Task: estimate the r²SCAN result for rhombohedral PdRhF₆ (space group R3̄).
Answer: average on-site harmonic force constant for palladium 369 N/m, average on-site harmonic force constant for rhodium 585 N/m and average on-site harmonic force constant for fluorine 138 N/m

Task: estimate the HSE result for hexagonal LiTaO₂ (space group P6₃/mmc).
Answer: high-frequency dielectric constant ε∞ 7.18, refr. index 2.68, n_max − n_min 1.138, reflectance R (hν < Eg) 0.208 and electronic polarizability volume 6.10 Å³ per formula unit

Q: What does r²SCAN give for hexagonal yttrium fluoride (space group P6₃cm)?
A: The maximum clamped-ion Pockels coefficient is 0.01 pm/V.

Task: estimate the HSE06 + spin-orbit coupling result for conduction electrons in tetragonal YSc(AsO₄)₂ (space group I4̄m2).
Answer: largest ratio of power factor to scattering time at room temperature 6.2 ×10¹⁰ W/(m K² s), largest ratio of power factor to scattering time at 600 K 22 ×10¹⁰ W/(m K² s) and largest ratio of power factor to scattering time at 900 K 38 ×10¹⁰ W/(m K² s)

Task: estimate the r²SCAN result for monoclinic YAg(SO₄)₂ (space group P2₁/m).
Answer: high-frequency dielectric constant ε∞ 2.85, ε_ion 5.06, refr. index 1.69, n_max − n_min 0.057, reflectance R (hν < Eg) 0.066 and electronic polarizability volume 14.6 Å³ per formula unit

Task: estimate the r²SCAN result for double perovskite NaLa₂OsO₆ (300 K).
Answer: median mean free path of heat-carrying phonons 35 nm, median vg (heat carriers) 2.6 km/s and median lifetime of the phonons responsible for heat conduction 12 ps

Q: What does r²SCAN give for Ho2Zn(SO4)2(TeO3)2 (space group P-1) (at 300 K)?
A: The median mean free path of heat-carrying phonons is 15 nm, the median vg (heat carriers) is 2.3 km/s and the median lifetime of the phonons responsible for heat conduction is 6.2 ps.

Task: estimate the r2SCAN+U result for monoclinic NiMnO₂F₂ (space group P2/c).
Answer: average on-site harmonic force constant for nickel 210 N/m, average on-site harmonic force constant for manganese 484 N/m, average on-site harmonic force constant for oxygen 270 N/m and average on-site harmonic force constant for fluorine 125 N/m

Q: What does r2SCAN+U give for monoclinic Cu₂NiGeO₄ (space group P2/m)?
A: The √⟨u²⟩ per Cartesian component for Cu at 298 K is 0.099 Å, the √⟨u²⟩ per Cartesian component for Ni at 298 K is 0.065 Å, the √⟨u²⟩ per Cartesian component for Ge at 298 K is 0.058 Å and the √⟨u²⟩ per Cartesian component for O at 298 K is 0.068 Å.

Task: estimate the r²SCAN result for Ba5Tm8Zn4O21 (space group I4/m).
Answer: ωLO,max 613 cm-1

Q: What does r2SCAN+rVV10 give for SbSe2 (space group C2/m)?
A: The largest phonon frequency in the Brillouin zone is 264 cm-1, the average phonon frequency is 121 cm-1, the Debye temperature from the mean lattice vibrational frequency is 232 K, the largest phonon band gap is 22 cm-1, the phonon zero-point energy EZP is 22.5 meV atom⁻¹ and the mass-specific isochoric heat capacity at 298 K is 0.258 J g⁻¹ K⁻¹.

Task: estimate the r2SCAN + spin-orbit coupling result for electrons in SrMg2Sb2 (space group P-3m1).
Answer: largest ratio of power factor to scattering time at room temperature 16 ×10¹⁰ W/(m K² s), largest ratio of power factor to scattering time at 600 K 43 ×10¹⁰ W/(m K² s) and largest ratio of power factor to scattering time at 900 K 71 ×10¹⁰ W/(m K² s)

Q: What does r2SCAN + spin-orbit coupling give for monoclinic palladium disulfide (space group C2/m) (remark: The undoped crystal's own electrons and holes change the coefficient by 10 μV/K or more up to 10¹⁹ per cm³ at 300 K, up to 10²⁰ at 600 K and up to 10²⁰ at 900 K, and the second set's often at heavier doping and lower temperature too. Those values, of which some even have their sign reversed, hang on the gap, and on giving electrons and holes the same relaxation time. r2SCAN usually makes a gap too narrow. HSE06 gives these bands a gap of 0.84 eV)?
A: The intrinsic carrier concentration ni at room temperature is 1.4e+18 per cm³, the intrinsic carrier concentration ni at T = 600 K is 2.4e+19 per cm³ and the intrinsic carrier concentration ni at T = 900 K is 8.6e+19 per cm³.

Task: estimate the r²SCAN result for cryolite-type Na₃ScCl₆.
Answer: √⟨u²⟩ per Cartesian component for Na at 298 K 0.188 Å, √⟨u²⟩ per Cartesian component for Sc at 298 K 0.120 Å and √⟨u²⟩ per Cartesian component for Cl at 298 K 0.159 Å

Q: What does r2SCAN + spin-orbit coupling give for p-type transport in monoclinic Sb₄Se₃S₃ (space group P2₁/m) (remark: The undoped crystal's own electrons and holes change the coefficient by 10 μV/K or more up to 10¹⁸ per cm³ at 900 K, and the second set's often at heavier doping and lower temperature too. Those values hang on the gap, and on giving electrons and holes the same relaxation time. r2SCAN usually makes a gap too narrow. HSE06 gives these bands a gap of 1.47 eV)?
A: The S (900 K, doping 1e+18 cm⁻³) is 572 μV/K, the S (900 K, doping 1e+19 cm⁻³) is 528 μV/K, the S (900 K, doping 1e+20 cm⁻³) is 335 μV/K and the S (900 K, doping 1e+21 cm⁻³) is 161 μV/K.

Task: estimate the r²SCAN result for trigonal platinum monoboride (space group P3̄m1).
Answer: ρa(300 K) 9.1 μΩ-cm and c-axis resistivity at room temperature 27 μΩ-cm